{"formula": "L12 TaCo3", "sg": "Pm-3m", "case": "-1% uniaxial strain along [001]", "xc": "EAM (force field)", "E(ε) − E(0) [meV/atom]": 0.536, "tension-positive uniaxial stress [GPa]": -1.381}